r²SCAN predicts that β-Cl3NY2 (T = 600 K) has a phonon frequency below which 50% of the heat is carried of 54 cm-1 and a phonon frequency below which 90% of the heat is carried of 176 cm-1.